Computed values

r2SCAN (our DFT code, on a learned potential's structure) predicts that a Σ17(530) grain boundary in Cu with substitutional S at the loose site has a grain boundary specific resistivity of 0.538 fΩ m².
r2SCAN (CP2K, on a learned potential's structure, mesh ang: 28, transmission mesh ang: 130) predicts that a Σ17(410) grain boundary in Cu with its tight atom taken out has a grain boundary specific resistivity of 0.147 fΩ m².